Sb(0001) on Ta-ended Ta2N(0001) (ε-Fe2N structure)
functional: r2SCAN+rVV10
interfacial work of separation: 2.76 J/m²
metal–substrate work of adhesion Wa (not exceeding 2σ_metal): 0.601 J/m²
Young's contact angle: 0 °
equilibrium interfacial distance d0: 2.15 Å

trigonal ZrSe2(0001)/orthorhombic InGaN2(010) [wurtzite (10-10)] interface
functional: r2SCAN+rVV10
interfacial work of separation: 0.596 J/m²
shortest nearest-neighbour distance across the interface: 2.73 Å
interface dipole: 0.390 eV

F-43m ErAuSn(110) on I-42d CuInS2(110)
functional: r2SCAN+rVV10 with HSE06 band edges
remark: 4f levels left out
valence band offset of ErAuSn with respect to CuInS2: 1.15 eV
conduction band offset of ErAuSn with respect to CuInS2: -0.0103 eV

Fm-3m LiI(100) on P4/nmm PrSF(001)
functional: r2SCAN+rVV10
interfacial work of separation: 0.217 J/m²
shortest nearest-neighbour distance across the interface: 2.64 Å
interface dipole: -0.0983 eV